DFT results

formula; symmetry; functional; mean density of states in a window of roughly ±0.2 eV centred on EF [states/eV per atom]; mean Fermi velocity ⟨vF⟩ [10⁵ m/s]; G_VRH [GPa]; aggregate Young's modulus Y (VRH) [GPa]; elastic constant C11 [GPa]; elastic constant C12 [GPa]
LaScGa2; P4/mmm, tetragonal; hybrid DFT (HSE06); 0.448; 5.019; 39.08; 98.21; 89.38; 58.55